When an O vacancy holding two H (charge +1; with a neutral H atom or a hole on O) in amorphous form of InGaZnO4 is calculated with LAK on r2SCAN geometries (remark: not checked against measurements; a learned potential made the glass; such forms are almost never the stable ones; some sites aren't minima in HSE06; most sites ionize in HSE06), the SD of the complete ESR hyperfine pattern from In, Ga and H (5-site average) is 17.7 mT, the standard deviation σ of the entire electron paramagnetic resonance spectrum due to indium, gallium and hydrogen hyperfine splittings, smallest of 5 sites is 15.5 mT, the greatest overall electron spin resonance rms line width due to In, Ga and H hyperfine structure among 5 sites is 22.0 mT and the 1σ spread over 5 sites in the rms width of the full EPR spectrum due to In, Ga and H hyperfine splittings is 2.9 mT.
We ran scalar-relativistic MP2 on an isolated pair of neutral Li and Hg atoms (lowest electronic state found, relative to the separate atoms) (remark: not checked against measurements) and found that its V(r = 0.3 Å) is 1582.4 eV, its V(r = 0.35 Å) is 1089.1 eV, its V(r = 0.4 Å) is 768.1 eV, its V(r = 0.45 Å) is 554.1 eV, its V(r = 0.5 Å) is 409.0 eV and its V(r = 0.6 Å) is 237.2 eV.
When a free-standing HfO2 slab (parent phase: tetragonal P42/nmc, orientation: (101), cation layers: 6) (indexed on a 3.6 × 3.6 × 5.2 Å cell, bare, doped with 1 N for O and 1 F for O per 45 Å² cell, dopants in the middle layers) is calculated with r2SCAN+rVV10 (remark: not checked against measurements; the doped film is only metastable; the k-mesh can miss a band edge), the ionisation energy I measured to the upper of the slab's two vacuum levels is 7.13 eV, the IE (lower-E_vac face) is 7.03 eV, the electron affinity χ on the side with the higher vacuum level is 2.44 eV, the depth of the conduction band minimum below the lower of the two surface vacuum levels is 2.34 eV and the calculated VBM–CBM gap (counting any surface states) is 4.69 eV.
We ran B2GP-PLYP-D3(BJ)//ωB97X-D3(BJ) on gaseous InMe2Ph (name: dimethyl(phenyl)indium) (remark: not checked against measurements) and found that its vertical ionization energy is 8.79 eV, its adiabatic ionization energy (AIE) is 8.01 eV, its adiabatic electron affinity (EA_a) is 0.42 eV and its VDE (anion) is 1.17 eV.
We ran PBE0-D3(BJ)/SMD//B3LYP-D4 with 12 explicit outer waters on the association of the [Cd(H2O)7]²⁺ and C6H5O7³⁻ ions in water to form [Cd(C6H5O7)(H2O)5]⁻ with loss of 2 H2O (ligand, in any protonation state: citrate) (remark: the same calculation in ωB97M-V/SMD missed its lab check; the method's mean absolute error on like measurements is 2.2 log units) and found that its log₁₀ K_bind (25 °C) is 10.9.
When the reaction Al(CH3CH(CH2)CH3)Br2* → AlBr2* + CH3CH(CH2)CH3* on Al/Sc-terminated Al3Sc(111) is calculated with harmonic transition-state theory on rev-vdW-DF2 (remark: this method missed its lab check on barriers), the log10 k_f(200 °C) in s⁻¹ is 1.0, the log10 k_f(300 °C) in s⁻¹ is 2.9, the log10 k_f(400 °C) in s⁻¹ is 4.3, the log10 of the reverse rate constant in s⁻¹ at 300 °C, per site at unit coverages is 6.4 and the reactive sticking coefficient at 300 °C (log10) is 0.0.
When SF4 adsorbed on Ir(111)-(2×2)-O with 0.25 ML O in fcc hollows (associative (non-dissociative) adsorption at 0.98 nm⁻²) is calculated with r2SCAN+rVV10 (remark: at best metastable, as a reacted form is lower in r2SCAN+rVV10), the surface deformation energy is 0.41 eV, the deformation energy of the adsorbate is 0.08 eV, the adsorbate-surface interaction energy E_int at the adsorbed geometry is -1.31 eV, the nonlocal correlation contribution to the adsorption energy (dispersion) is -0.42 eV, the zero-point energy change upon adsorption (ΔZPE) is 0.05 eV and the highest-frequency harmonic mode of the adsorbate is 810 cm^-1.
When a Si atom (bonded to 4 Si at 2.32 to 2.37 Å; 3.2 Å from the defect's centre; 7.9 Å into the Si from the interface) at interstitial H (charge +1; 8.3 Å into the Si from the interface) in a stack of Si3N4 on Si(001) is calculated with r2SCAN ΔSCF on HSE06 geometries (remark: atoms' shifts narrowly missed their lab check; one small model of the interface; the frozen core made Si's shifts 12% too large in test molecules), the Si 2p core-level shift relative to the same atom in the defect-free structure is 0.42 eV.
When the V_Al–C complex in Al1 Os1 [Pm-3m, No. 221] (carbon with 4 Os and 1 Al in its coordination shell) is calculated with r2SCAN+rVV10 on rescaled r2SCAN geometries (remark: not checked against measurements; the lone vacancy reconstructs, with one Os atom moved from its own site to a site of Al), the interstitial C–vacancy binding energy without zero-point correction (positive = attractive) is 0.78 eV and the trapping energy of interstitial carbon at the vacancy (positive if trapping is favourable, including r2SCAN zero-point energy) is 0.80 eV.
When the elementary step RuH(PF3)* + * → RuH* + PF3* on Ru(0001) is calculated with r2SCAN+rVV10//rev-vdW-DF2 (remark: this method puts whole depositions too far uphill; a bond is so stretched that an adsorbate may be little more than its pieces; a ligand is bound by another atom than usual), the surface reaction energy ΔE, each adsorbate in its own cell is 0.06 eV.
We ran r2SCAN+rVV10 on one H2 molecule in Si32P4O74 supercell representing PSG with Si/P = 8 (most stable site in a single supercell, center 2.94 Å from the nearest unperturbed host atom, shortest guest–host distance d(H–O) = 2.60 Å, static) (remark: the glass is a bond-switching model) and found that its q_Bader(molecule) is 0.00 e, its bond distance within the molecule is 0.746 Å, its displacement of the most displaced atom of the amorphous host is 0.04 Å and its energy cost of deforming the glass is 0.00 eV.
We ran r²SCAN on selenium-doped R3m InGaZnO4 with a dopant concentration of 1.4×10²¹ cm⁻³ (2.78% of the oxygen sites) (crystal with Ga and Zn in separate layers, periodic array of neutral dopants, site beside 1 Ga and 3 Zn, at the undoped r2SCAN lattice, site symmetry m, no spin-orbit coupling) (remark: not checked against measurements; another form is close in energy, and other methods may prefer it; the valence band edge is ill-defined) and found that its calculated ⟨E⟩ − E_v of the impurity band in the bandgap is 0.30 eV, its calculated low-energy edge of the impurity band in the forbidden gap, measured from the VB top is 0.08 eV, its calculated upper edge of the dopant-induced band in the gap with respect to the valence-band maximum is 0.52 eV, its occupancy of the in-gap impurity band is 100 %, its Se contribution to the impurity band in the band gap is 31 % and its weight on the first coordination shell of Se of the impurity band (IB) within the bandgap is 18 %.
We ran transition-state theory on r2SCAN-D4//PBE0-D3(BJ) on the gas-phase reaction TaMe5 + HF → TaMe4F + CH4 (remark: not checked against measurements; the reactants first form a complex; the barrier from the reactants' complex may be much higher) and found that its log10 of the pseudo-first-order rate constant in s⁻¹ at 100 Pa of co-reactant and 200 °C is 4.5, its log10 of the pseudo-first-order rate constant in s⁻¹ at 100 Pa of co-reactant and 300 °C is 4.3 and its log10 of the pseudo-first-order rate constant in s⁻¹ at 100 Pa of co-reactant and 400 °C is 4.1.
When the reaction AlH2(acac)* → AlH(acac)* + H* on Al/Ni-terminated NiAl(110) (acac: acetylacetonate) is calculated with harmonic transition-state theory on rev-vdW-DF2 (remark: this method missed its lab check on barriers), the log10 k_f(200 °C) in s⁻¹ is 13.0, the log10 k_f(300 °C) in s⁻¹ is 13.1, the log10 k_f(400 °C) in s⁻¹ is 13.1, the log10 of the reverse rate constant in s⁻¹ at 300 °C, per site at unit coverages is 11.5 and the reactive sticking coefficient at 300 °C (log10) is 0.0.
We ran a collision-limit estimate on PBE0-D3(BJ) on the gas-phase reaction [InEt]2 → 2 InEt (remark: not checked against measurements) and found that its log10 k_∞ (s⁻¹), upper bound, 200 °C is 12.8.
We ran transition-state theory on HSE06-D3(BJ)//r2SCAN+rVV10 with a CCSD(T) cluster correction on the etch step (*O)2SiF2 + CF4(g) → (*O)SiF3 + *OCF3 (CF4 breaking the Si-O back bond) on amorphous SiO2 with 4.1 F per nm² (at the Si that starts bonded to F at 1.56, F at 1.58, O at 1.60 and O at 1.61 Å, whose 1.61 Å bond breaks, 1.45 nm² cell) (remark: r2SCAN+rVV10 missed its lab check on barriers; one patch of a glass that a learned potential made; one site of one small amorphous model; the surface is metastable, as it has a lower form) and found that its log10(r/s⁻¹) for barrier crossing per vacant site from the gas at 1 Torr and 25 °C is -55.4, its log10(r/s⁻¹) for barrier crossing per vacant site from the gas at 1 Torr and 250 °C is -30.7, its log10(r/s⁻¹) for barrier crossing per vacant site from the gas at 1 Torr and 600 °C is -17.4, its base-10 logarithm of the first-order rate constant in s⁻¹ for reaction of the adsorbed reactant at 25 °C is -48.3 and its base-10 logarithm of the first-order rate constant in s⁻¹ for reaction of the adsorbed reactant at 250 °C is -22.6.